Simulation summary

| Compound | Space group | System | Functional | Result |
|---|---|---|---|---|
| Zn2SnSiN4 | Pc, monoclinic | - | PBE+D3(BJ) | hole conductivity effective mass (directional harmonic mean) 0.916 m_0 |
| MgZn2O3 (110) | Cmc21, orthorhombic | film thickness 9.7 Å | HSE | electron affinity 3.39 eV |